Computed values

formula & case & functional & remark & result \\
\hline
β-silicon nitride & complex formed by a missing nitrogen atom and a phosphorus dopant on a silicon site (v_{N}–P_{Si}), charge +1, spin 1/2, on the N site with 3 Si at a mean 1.74 Å, about C1 symmetry, nucleus: N with 1 P at 1.68 Å and 2 Si at 1.76 to 1.77 Å, 1.68 Å from the atom with the most spin & DFT-HSE06 & this charge is never the stable one & isotropic ¹⁴N hyperfine coupling a 11.4 MHz; axial ¹⁴N hyperfine coupling b (A∥ = a + 2b) 4.10 MHz; quadrupole coupling eQVzz/h of ¹⁴N -2.87 MHz; field-gradient asymmetry η 0.70; net spin on the atom (in its Voronoi cell) 0.071 electrons; net s spin on the atom (in its PAW sphere) 0.005 electrons \\
α-gallium nitride & iron interstitial defect (Fe_{i}), charge +1, spin 3/2, about C3v symmetry, nucleus: N with 4 Ga at 1.94 to 2.09 Å and 1 Fe at 2.11 Å, 2.11 Å from the atom with the most spin, mean of 3 alike & r²SCAN on HSE06 geometries & in a test radical the isotropic part was over 25% off the all-electron value & isotropic ¹⁴N hyperfine coupling a 4.93 MHz; axial ¹⁴N hyperfine coupling b (A∥ = a + 2b) 0.46 MHz \\